{"compound": "a free-standing (101) film of 6 cation layers cut from tetragonal (P42/nmc) ZrO2", "system": "indexed on a 3.6 × 3.6 × 5.2 Å cell, 1×2 cell, bare, doped with 1 Si for Zr per 91 Å² cell, dopants in the outermost cation layer", "method": "r2SCAN+rVV10", "remark": "not checked against measurements", "solution energy (taking up α-cristobalite and giving off monoclinic ZrO2) [eV per Si]": 0.582, "change on doping in the vacuum-level step (face near the dopants minus far face) [eV]": 0.44}
{"compound": "β-Ga2O3(100) slab in vacuum (6 cation layers, bulk space group C2/m)", "system": "indexed on a 12.2 × 3.0 × 5.8 Å cell, 2×1 cell, bare, doped with 1 Si for Ga and 1 N for O per 35 Å² cell, dopants in the middle layers", "method": "LDA on r2SCAN+rVV10 geometries", "remark": "not checked against measurements", "solution energy (taking up α-cristobalite and NH3 and giving off β-Ga2O3 and H2O) [eV per Si]": 2.039, "magnitude of the change on doping in the vacuum-level step [eV]": 0.65}
{"compound": "free-standing (111) slab of monoclinic (P21/c) Hf0.5Zr0.5O2 with 6 cation layers", "system": "Hf and Zr in alternate planes, bare, doped with 1 Si for Hf per 49 Å² cell, dopants in the outermost cation layer", "method": "one-shot HSE06 on r2SCAN+rVV10 orbitals and geometries", "remark": "not checked against measurements; includes a lasting rearrangement of the host", "solution energy (taking up α-cristobalite and giving off monoclinic HfO2) [eV per Si]": 0.433}
{"compound": "free-standing (-111) slab of monoclinic (P21/c) HfO2 with 6 cation layers", "system": "with 2 H2O taken up on each face, doped with 1 Si for Hf per 44 Å² cell, dopants in the outermost cation layer", "method": "r2SCAN on r2SCAN+rVV10 geometries", "remark": "not checked against measurements; includes a lasting rearrangement of the host", "solution energy (taking up α-cristobalite and giving off monoclinic HfO2) [eV per Si]": 0.932}